First-principles data

formula & space group & case & method & calculated minimum direct band gap [eV] \\
\hline
cubic perovskite RbZnF3 & Pm-3m & +1.5% shear strain between [110] and [001] & GW (G0W0@PBE) & 8.334 \\